{"formula": "Pca2₁ Hf0.25Zr0.75O2 with 3.12% Sr on cation sites, compensated by vacancies on 1.56% of O sites", "case": "cell and ions relaxed to zero stress, single Zr24Hf7SrO63 SQS cell, single-domain state, 1 along the long axis, 3 along P measured from the fluorite phase", "xc": "r2SCAN+rVV10", "clamped-ion piezoelectric coefficient e33 [C/m2]": 0.60, "ionic contribution to the piezoelectric coefficient e33 [C/m2]": -2.17, "frozen-ion elastic constant C33 [GPa]": 417}
{"formula": "pseudomorphic Al on Pd(100)", "xc": "r2SCAN+rVV10", "remark": "this method missed its lab check on wetting; the slab's magnetism may be an artefact", "formation energy per atom of monolayer 1 relative to the unstrained bulk metal (negative = wetting) [eV]": -1.26, "layer 2 addition energy per atom, relative to the equilibrium bulk metal [eV]": -0.24, "layer 3 addition energy per atom, relative to the equilibrium bulk metal [eV]": 0.00, "energy per unit area to cover the bare substrate with one monolayer taken from the bulk metal [J m⁻²]": -2.66, "monolayer binding energy per adatom, relative to atoms in vacuum, for the first ML (> 0 if bound) [eV]": 5.00, "energy cost per atom of placing the first monolayer in the second layer, with the substrate's top layer above it [eV]": -1.20}
{"formula": "silicon-doped wurtzite AlN (6.25% of the cation sites) with 2.08% compensating cation vacancies", "case": "(0001) film, ε_xx = ε_yy = -3%, single SQS cell (Al44Si3N48)", "xc": "r2SCAN+rVV10", "remark": "not checked against measurements", "longitudinal acoustic velocity along c (open circuit) [km/s]": 11.78}
{"formula": "amorphous InGaZnO4 of low density (5.53 g/cm³)", "case": "O atom (neighbours Zn at 2.06 Å (which has 4 O), In at 2.09 Å (5 O), In at 2.12 Å (3 O), In at 2.17 Å (5 O); 2.53 Å from the defect) at an O vacancy holding one H (charge -1; as H on metal; the missing O was bonded to 1 In, 1 Ga and 1 Zn; nearest metals Ga at 1.8 Å, Zn at 1.9 Å, In at 2.6 Å, Ga at 2.8 Å and Ga at 3.4 Å)", "xc": "LAK ΔSCF on r2SCAN geometries", "remark": "not checked against measurements; a learned potential made the glass; metals trap two of the electrons, and in HSE06 such forms are almost never as stable as charge +1; without the cell's charged background, about 0.2 eV higher per unit of positive charge", "ΔBE(O 1s) relative to the O mean in the defect-free film [eV]": 0.32}
{"formula": "Pca2₁ HfO2 with 12.5% Lu on cation sites, compensated by vacancies on 3.12% of O sites", "case": "fully relaxed, one Hf28Lu4O62 SQS, uniform switching through the tetragonal P4_2/nmc structure", "xc": "r2SCAN+rVV10", "remark": "not checked against measurements; the tetragonal structure is distorted", "ferroelectric switching barrier [meV per formula unit]": 44.1, "energy of the switched state relative to the initial state, with the dopant sites unchanged [meV per formula unit]": 31.0, "spontaneous polarization P_s (half the switched charge along c) [μC cm⁻²]": 42.7}
{"formula": "single gas-phase pair of neutral N and Ta atoms", "case": "lowest electronic state found, classical scattering, repulsive part of the potential, vs. center-of-mass energy", "xc": "scalar-relativistic r2SCAN", "remark": "not checked against measurements", "momentum-transfer cross section at 100 eV [Å²]": 2.63, "momentum-transfer cross section at 300 eV [Å²]": 1.65, "momentum-transfer cross section at 1000 eV [Å²]": 0.848, "momentum-transfer cross section at 3000 eV [Å²]": 0.406}
{"formula": "otherwise H-covered Si(111)", "case": "reaction Ge2H6(g) → Ge2H5* + H* (dissociative adsorption) at two neighbouring top atoms (bare Si and bare Si), 1.15 nm² cell", "xc": "RPBE//r2SCAN+rVV10", "remark": "r2SCAN+rVV10 missed its lab check on barriers", "E_a from the adsorbed state [eV]": 0.14, "apparent barrier referenced to separated reactants [eV]": 0.13, "reverse barrier height E_b,rev [eV]": 2.24}
{"formula": "single gas-phase pair of neutral Ni and Ge atoms", "case": "lowest-energy state found, with respect to the isolated atoms", "xc": "scalar-relativistic ωB97M-V", "remark": "not checked against measurements", "interaction potential at an internuclear distance of 0.6 Å [eV]": 773.5, "interaction potential at an internuclear distance of 0.7 Å [eV]": 453.2, "interaction potential at an internuclear distance of 0.8 Å [eV]": 268.8, "interaction potential at an internuclear distance of 0.9 Å [eV]": 162.0, "interaction potential at an internuclear distance of 1 Å [eV]": 96.26, "interaction potential at an internuclear distance of 1.1 Å [eV]": 57.43}
{"formula": "H adatoms on the Al-terminated (110) surface of γ-TiAl", "case": "lateral cell area: 1.37 nm²", "xc": "rev-vdW-DF2", "work function Φ at 0.7 nm⁻² [eV]": 4.25, "Δq_Bader per adsorbate (mean, negative for electron gain) at 0.7 nm⁻² [e]": -0.81, "work function Φ at 2.2 nm⁻² [eV]": 4.18, "Δq_Bader per adsorbate (mean, negative for electron gain) at 2.2 nm⁻² [e]": -0.81, "work function Φ at 4.4 nm⁻² [eV]": 4.07, "Δq_Bader per adsorbate (mean, negative for electron gain) at 4.4 nm⁻² [e]": -0.83}
{"formula": "Al7BN8", "sg": "Cm, no. 8", "case": "point defect Ge_{Al}, alloy with ordered site occupancy, 4b crystallographic site with 4 adjacent nitrogen atoms, 1.88 Å away on average", "xc": "r2SCAN meta-GGA", "remark": "this charge state isn't settled", "germanium Bader net charge at a total defect charge of +1 [e]": 2.05, "germanium Bader net charge at a total defect charge of -1 [e]": 1.01}
{"formula": "amorphous mixed oxide of indium, gallium and zinc in the atomic proportions 4:1:1", "case": "In atom (neighbours O at 2.09, 2.09, 2.11, 2.24, 2.30 and 2.51 Å; nearest metal Zn at 3.23 Å; 2.45 Å from the defect) at interstitial H (charge 0; as H on metal; nearest metals Zn at 1.7 Å, In at 2.5 Å, In at 2.7 Å, Zn at 2.9 Å and In at 3.1 Å)", "xc": "HSE06 on r2SCAN geometries", "remark": "a learned potential made the glass; the structure isn't a minimum in HSE06; this form is never the stable one in HSE06", "s-like net spin within the atom's PAW radius [electrons]": -0.004, "p spin population ρ_p inside the atom's PAW sphere [electrons]": -0.004, "d contribution to the atomic spin moment inside the PAW sphere [electrons]": 0.001}
{"formula": "wurtzite Al0.67Sc0.33N with Y on 8.33% of the cation sites", "case": "(0001) film at +3% biaxial strain, one quasi-random Al28Sc16Y4N48 cell", "xc": "DFT-LDA", "remark": "the same calculation in r2SCAN+rVV10 missed its lab check", "ε_∞,⊥": 5.75, "ε_∞ parallel to c": 6.19}
{"formula": "gas-phase reaction Si(CH3)3(OC(CF3)(CHC(CF3)(O))) → Si(CH3)2(OC(CF3)(CHC(CF3)(O))) + CH3", "xc": "RPBE//PBE0-D3(BJ)", "reaction enthalpy at 298 K [kJ/mol]": 131.0}
{"formula": "Ti(CH2)(CH3)Cp2 adsorbed on Al-terminated Al3Ti(110)", "xc": "rev-vdW-DF2", "shortest C-Al distance (adsorbate C, surface Al) [Å]": 2.02, "longest Ti–C bond in the adsorbed species [Å]": 2.41, "maximum C-C bond length within the adsorbate [Å]": 1.43}
{"formula": "bare Ru(0001)", "case": "Cl atom (in Cl3Hf; bonded to Hf) of the adsorbed product of the step HfCl4 → HfCl3* + Cl*, coverage 0.99 per nm²", "xc": "PBEsol ΔSCF on r2SCAN+rVV10 geometries", "remark": "not checked against measurements; the product may have lower forms", "Cl 2p3/2 BE shift (after adding the work function of the surface without adsorbates, reference: Cl attached to Hf in HfCl4 vapor) [eV]": -2.26}
{"formula": "2H-WTe2 (monolayer, free-standing), defect: V_Te", "xc": "rev-vdW-DF2", "stable charge state at midgap Fermi level [e]": 0.00}
{"formula": "single gas-phase pair of neutral Br and Ba atoms", "case": "lowest electronic state found, classical scattering, repulsive part of the potential, vs. center-of-mass energy", "xc": "scalar-relativistic PBE0", "remark": "not checked against measurements", "momentum-transfer cross section at 100 eV [Å²]": 5.71, "momentum-transfer cross section at 300 eV [Å²]": 3.44, "momentum-transfer cross section at 1000 eV [Å²]": 1.84, "momentum-transfer cross section at 3000 eV [Å²]": 0.961}
{"formula": "perovskite SrTiO3 with 3 Ba for Sr in 4 formula units", "case": "lowest arrangement found, (111) film at 0% biaxial strain, space group Pm", "xc": "r2SCAN+rVV10", "remark": "not checked against measurements; for one orientation of the dopants", "strain energy E_strain relative to the zero-stress cell [meV per formula unit]": -0.3, "mean in-plane stress σ_∥ (tension positive) [GPa]": -0.1}
{"formula": "isolated W atom on Cu(111) precovered with 1/4 monolayer of S", "xc": "RPBE", "remark": "the same calculation in r2SCAN+rVV10 missed its lab check on metal adatoms; the added element's arrangement is assumed", "atomic adsorption energy with respect to the isolated atom (negative means binding) [eV]": -6.675}
{"formula": "near-interface Si dangling-bond defect backed by one N and two C at nitrided SiO2 on 4H-SiC(11-20)", "case": "0.6 Å into the 4H-SiC from interface 2, total charge -1, reaction: Si-H → H in one of that atom's back bonds", "xc": "HSE06 hybrid DFT", "remark": "one path at one site in one model; the bonds that change differ from those named; this method missed its lab check", "back-reaction barrier, E_b,rev [eV]": 0.33}
{"formula": "amorphous SiO2 with 4.1×10¹⁴ OH/cm²", "case": "reaction O-H* + Ru(cymene)(chd) → O-Ru(cymene)(chd·H)* (Ru(cymene)(chd) = (1,3-cyclohexadiene)(p-cymene)ruthenium) at a full inhibitor layer of acetic acid (bound by AcOH + OH* → C2H3O2* + H2O; 3.4 per nm²), in-plane cell area 1.45 nm², pressure of the gas 10 Pa", "xc": "transition-state theory on optB88-vdW//r2SCAN+rVV10", "remark": "not checked against measurements; no saddle was found; one patch of a glass that a learned potential made; the products lie above the transition state; the slab has a lower form; with estimated vibrations", "log10 of the forward turnover frequency in s⁻¹ at 250 °C, neglecting the reverse reaction": -10.1}
{"formula": "gaseous InMe2(dmae)", "case": "dmae: 2-dimethylaminoethoxo", "xc": "PBE0-D3(BJ)", "μ [D]": 4.35, "highest occupied molecular orbital eigenvalue, ε_HOMO [eV]": -6.20, "calculated ΔE_HOMO-LUMO [eV]": 5.75, "vibrational zero-point energy [kJ/mol]": 565.3, "standard entropy S° at 298 K [J/(mol K)]": 486, "harmonic wavenumber of the strongest infrared band [cm-1]": 1157}
{"formula": "dissociative electron ionisation of isolated CF3CN to CF3C⁺ + N + 2e⁻ (cation rearranged)", "case": "parent molecule: trifluoroacetonitrile", "xc": "CCSD(T)//ωB97X-D3(BJ)", "E_th (thermochemical, 0 K) [eV]": 17.66}
{"formula": "gaseous ReOCl2", "case": "name: dichlorooxorhenium", "xc": "ωB97M-V//ωB97X-D3(BJ)", "ground-state spin multiplicity (2S + 1)": 2}
{"formula": "SiC", "sg": "P63mc", "case": "recoiling C atom, 4H polytype, on one of the polytype's inequivalent sites, bonded to 4 Si, 192-atom cell at 0 K, kicked along [-0.03 -0.97 1 0.8], 57° from pointing at a bonded neighbour, on a line that passes 1.6 Å from the Si atom 4.1 Å ahead", "xc": "r2SCAN molecular dynamics", "remark": "not checked against measurements; from the kinematics of one head-on collision with a free atom", "E_min of Xe ions to transfer E_d (any surviving defect) [eV]": 70.3, "knock-on threshold E_th (incident electron energy, any stable defect) [keV]": 107}
{"formula": "gaseous CF3I", "case": "name: trifluoroiodomethane", "xc": "ωB97M-V//ωB97X-D3(BJ)", "I 5p component of the MO emptied upon vertical ionization [%]": 96, "RMS radius of the vertically ionized orbital [Å]": 1.5}
{"formula": "amorphous mixed oxide of indium, gallium and zinc in the atomic proportions 10:1:1", "case": "Ga atom (bonded to 4 O at 1.80 to 1.88 Å) (the higher in coupling of 2 such), sample 4, generated by quenching, no defect introduced", "xc": "LAK on r2SCAN geometries", "remark": "such values missed their lab check; a learned potential made the glass", "⁷¹Ga C_Q [MHz]": 19.0}
{"formula": "sinoite (Si2N2O)", "case": "point defect B_{Si}, charge 0, spin 1/2, about C1 symmetry, nucleus: B with 1 O at 1.45 Å and 3 N at 1.56 to 1.70 Å, part of the defect, 1.7 Å from the atom with the most spin", "xc": "r2SCAN on HSE06 geometries", "remark": "in a test radical the isotropic part was over 25% off the all-electron value", "isotropic hyperfine parameter a for ¹¹B [MHz]": -13.1, "dipolar hyperfine coupling T of ¹¹B (A∥ = a_iso + 2T) [MHz]": 1.27}
{"formula": "the reactant complex of the gas-phase ligand exchange TaBr5 + AlCl3 → TaBr4Cl + AlBrCl2", "case": "singlet", "xc": "ωB97X-D3(BJ)", "S − ΣS(free reactants) at 298 K, 1 bar [J/(mol K)]": -154.8, "total Hirshfeld charge of the reactant 1 fragment [e]": 0.36}
{"formula": "Sc-doped wurtzite AlN with Sc on 41.7% of cation sites", "case": "ε = -2% (biaxial), (0001) film, Al28Sc20N48 SQS supercell, collective wurtzite-to-wurtzite inversion via the layered-hexagonal geometry", "xc": "r2SCAN meta-GGA", "remark": "the same calculation in r2SCAN+rVV10 missed its lab check; real films switch at far lower fields", "intrinsic coercive field for forward switching, from the steepest slope of the energy path [MV/cm]": 27.7, "backward-switching intrinsic E_c, from the steepest gradient of the energy–polarization path [MV/cm]": 27.9}
{"formula": "Si4O5N2 on (001) silicon", "case": "Si atom (bonded to 4 O at 1.59 to 1.77 Å; 1.8 Å from the defect's centre; 4.2 Å into the amorphous Si4O5N2 from the interface) at an N vacancy (charge +1; 3.0 Å into the amorphous Si4O5N2 from the interface) in a stack", "xc": "PBEsol ΔSCF on HSE06 geometries", "remark": "atoms' shifts narrowly missed their lab check; one small model of the interface; atoms move off their sites; the frozen core made Si's shifts 12% too large in test molecules; includes this model's interface dipole", "Si 2p binding energy shift with respect to the average in the interior of defect-free silicon [eV]": 4.69, "Si 2p binding energy shift due to initial-state effects, relative to the line averaged over the silicon interior before the defect is introduced [eV]": 2.67, "final-state component of the Si 2p CLS (vs. defect-free Si interior average) [eV]": 2.02}
{"formula": "TaN", "sg": "P-6m2, no. 187", "case": "isostructural with WC, tensile axis [0001], superposed isotropic pressure held at 8 GPa, remaining stresses relaxed, stress and strain with respect to the hydrostatically compressed crystal", "xc": "DFT (PBEsol)", "remark": "not checked against measurements; in r2SCAN an instability sets in before the peak", "ideal tensile strength σ_ideal at the first Cauchy stress maximum [GPa]": 128.4, "nominal tensile strain at the stress maximum [%]": 32.5}